At the rev-vdW-DF2 level, the transition state for diffusion of Cl into the Al-terminated θ-CuAl2(001) surface (Cl areal density 1.4 × 10¹⁴ cm⁻², lowest-energy subsurface site no deeper than 2.15 Å ↔ lowest-energy site at 2.15–5 Å depth) shows a height of the chlorine atom over the uppermost atoms of the pristine surface of -2.48 Å, a shortest d(Cl–Al) of 2.27 Å and a net Bader charge of Cl of -1.12 e. At the rev-vdW-DF2 level, interstitial chlorine just below the Co/Si-terminated (110) surface of CoSi2 (Cl areal density 1.2 nm⁻², energetically preferred site between 2.15 and 4.3 Å deep) (remark: metastable, as a structure with a displaced host atom lies over 1 eV lower) shows a height of the chlorine atom over the uppermost atoms of the pristine surface of -2.07 Å, a shortest d(Cl–Co) of 2.08 Å, a shortest d(Cl–Si) of 2.15 Å and a net Bader charge of Cl of -0.87 e.